DFT results

## 4H-SiC (P63mc), (B_Si + Sc_Si) complex, 4H polytype, charge -1, spin 1/2, on the hexagonal site of Si and the quasi-cubic site of Si, about Cs symmetry, nucleus: Si with 4 C at 1.87 to 1.89 Å, 4.53 Å from the atom with the most spin, mean of 2 alike
HSE06 results
remark: the isotropic part lacks core polarization
²⁹Si isotropic hyperfine coupling constant: -8.88 MHz
anisotropic part b of the silicon-29 hyperfine interaction (where A∥ = a + 2b): -2.07 MHz

## diamond cubic Si (Fd-3m), (Pt_Si + Li_i) complex, charge -1, spin 1, about Cs symmetry, nucleus: Si with 4 Si at 2.35 to 2.37 Å, 3.7 Å from the atom with the most spin, mean of 2 alike
DD-PBE0 on HSE06 geometries results
remark: the ground state is unsure; sensitive to the k-mesh; rough, as it's sensitive to the k-mesh; the isotropic part lacks core polarization
²⁹Si isotropic hyperfine coupling constant: -17.8 MHz
anisotropic part b of the silicon-29 hyperfine interaction (where A∥ = a + 2b): -1.89 MHz